Within r²SCAN, In-substituted ZnTe (F-43m, 1.56% In occupancy on the Zn site, 2.8×10²⁰ cm⁻³) (regular array of uncharged dopant atoms, r2SCAN+rVV10-optimized cell of the undoped host, spin-orbit effects omitted) (remark: not checked against measurements; its carriers are neither clearly free nor bound) is found to have a calculated mean energy of the majority-spin in-gap impurity band above the valence band maximum of 1.76 eV, a calculated energy of the in-gap impurity band bottom in the majority-spin channel with respect to the valence band edge of 1.52 eV, a calculated upper limit of the majority-spin band of impurity gap states above the valence-band maximum (VBM) of 1.82 eV, an occupied fraction of the impurity-derived majority-spin gap states of 94 %, a percentage indium character of the dopant-induced in-gap band in the majority spin channel of 35 % and a percentage of the dopant-induced majority-spin band in the gap residing on the atoms next to indium of 47 %.

Within HSE06 on r²SCAN geometries, Ti-doped Zn2SnO4 (P4122), 6.25% Ti_Zn, 1.5×10²¹ cm⁻³ (neutral dopant in a periodic supercell, site coordinated by 6 O, undoped r2SCAN lattice parameters, site symmetry 2, without SOC) (remark: not checked against measurements) is found to have a calculated mean energy of the majority-spin in-gap impurity band above the valence band maximum of 2.53 eV, a calculated energy of the in-gap impurity band bottom in the majority-spin channel with respect to the valence band edge of 2.51 eV, a calculated upper limit of the majority-spin band of impurity gap states above the valence-band maximum (VBM) of 2.54 eV, an occupied fraction of the impurity-derived majority-spin gap states of 100 %, a percentage titanium character of the dopant-induced in-gap band in the majority spin channel of 86 % and a percentage of the dopant-induced majority-spin band in the gap residing on the atoms next to titanium of 7 %.

InAlP2(P-4m2):O_P 6.25%, 1.4×10²¹ cm⁻³ (long-range-ordered alloy, regularly spaced neutral dopants, constrained to the pristine r2SCAN cell, no SO coupling) was studied in HSE06 on r²SCAN geometries (remark: not checked against measurements), where its calculated mean energy of the majority-spin in-gap impurity band above the valence band maximum equals 0.62 eV, its calculated energy of the in-gap impurity band bottom in the majority-spin channel with respect to the valence band edge equals 0.24 eV, its calculated upper limit of the majority-spin band of impurity gap states above the valence-band maximum (VBM) equals 0.68 eV, its occupied fraction of the impurity-derived majority-spin gap states equals 100 %, its percentage oxygen character of the dopant-induced in-gap band in the majority spin channel equals 10 % and its percentage of the dopant-induced majority-spin band in the gap residing on the atoms next to oxygen equals 41 %.

AlAs (F-43m) with 6.25% of the As atoms replaced by O (1.4×10²¹ cm⁻³) (neutral dopants in a periodic supercell, lattice constants fixed at the undoped r2SCAN values, 3m site symmetry, without SOC) was studied in LAK on r²SCAN geometries (remark: not checked against measurements), where its calculated mean energy of the majority-spin in-gap impurity band above the valence band maximum equals 1.05 eV, its calculated energy of the in-gap impurity band bottom in the majority-spin channel with respect to the valence band edge equals 0.73 eV, its calculated upper limit of the majority-spin band of impurity gap states above the valence-band maximum (VBM) equals 1.12 eV, its occupied fraction of the impurity-derived majority-spin gap states equals 100 %, its percentage oxygen character of the dopant-induced in-gap band in the majority spin channel equals 13 % and its percentage of the dopant-induced majority-spin band in the gap residing on the atoms next to oxygen equals 37 %.

InAlP2 (P-4m2) containing 1.4×10²¹ Ge atoms/cm³ in place of 12.5% of the Al atoms (long-range-ordered alloy, regularly spaced neutral dopants, constrained to the pristine r2SCAN cell, no SO coupling) was studied in LAK on r²SCAN geometries (remark: not checked against measurements), where its calculated mean energy of the majority-spin in-gap impurity band above the valence band maximum equals 1.77 eV, its calculated energy of the in-gap impurity band bottom in the majority-spin channel with respect to the valence band edge equals 1.47 eV, its calculated upper limit of the majority-spin band of impurity gap states above the valence-band maximum (VBM) equals 1.88 eV, its occupied fraction of the impurity-derived majority-spin gap states equals 99 %, its percentage germanium character of the dopant-induced in-gap band in the majority spin channel equals 29 % and its percentage of the dopant-induced majority-spin band in the gap residing on the atoms next to germanium equals 45 %.

Within r²SCAN on r²SCAN+rVV10 geometries, Nb_Hf-doped HfS2 (P-3m1) at 11.1% site fraction, 1.7×10²¹ Nb/cm³ (ordered uncharged dopants in a bulk layered crystal, r2SCAN+rVV10-optimized lattice of the undoped material, spin-orbit effects ignored) (remark: not checked against measurements; its carriers are neither clearly free nor bound) is found to have a calculated mean energy of the majority-spin in-gap impurity band above the valence band maximum of 1.10 eV, a calculated energy of the in-gap impurity band bottom in the majority-spin channel with respect to the valence band edge of 0.79 eV, a calculated upper limit of the majority-spin band of impurity gap states above the valence-band maximum (VBM) of 1.38 eV, an occupied fraction of the impurity-derived majority-spin gap states of 33 %, a percentage niobium character of the dopant-induced in-gap band in the majority spin channel of 59 % and a percentage of the dopant-induced majority-spin band in the gap residing on the atoms next to niobium of 16 %.

W-doped Zn2SnO4 (P4122), 12.5% W_Zn, 3.1×10²¹ cm⁻³ (neutral dopant in a periodic supercell, site coordinated by 6 O, undoped r2SCAN lattice parameters, site symmetry 2, without SOC) was studied in HSE06 on r²SCAN geometries (remark: not checked against measurements; the valence band edge is ill-defined), where its calculated mean energy of the majority-spin in-gap impurity band above the valence band maximum equals 2.64 eV, its calculated energy of the in-gap impurity band bottom in the majority-spin channel with respect to the valence band edge equals 2.37 eV, its calculated upper limit of the majority-spin band of impurity gap states above the valence-band maximum (VBM) equals 2.79 eV, its occupied fraction of the impurity-derived majority-spin gap states equals 100 %, its percentage tungsten character of the dopant-induced in-gap band in the majority spin channel equals 78 % and its percentage of the dopant-induced majority-spin band in the gap residing on the atoms next to tungsten equals 11 %.

GaAlAs2 (P-4m2) containing 1.4×10²¹ C atoms/cm³ in place of 12.5% of the Ga atoms (long-range-ordered alloy, regularly spaced neutral dopants, constrained to the pristine r2SCAN cell, no SO coupling) was studied in LAK on r²SCAN geometries (remark: not checked against measurements; its carriers are neither clearly free nor bound), where its calculated mean energy of the majority-spin in-gap impurity band above the valence band maximum equals 1.23 eV, its calculated energy of the in-gap impurity band bottom in the majority-spin channel with respect to the valence band edge equals 0.66 eV, its calculated upper limit of the majority-spin band of impurity gap states above the valence-band maximum (VBM) equals 1.38 eV, its occupied fraction of the impurity-derived majority-spin gap states equals 87 %, its percentage carbon character of the dopant-induced in-gap band in the majority spin channel equals 21 % and its percentage of the dopant-induced majority-spin band in the gap residing on the atoms next to carbon equals 38 %.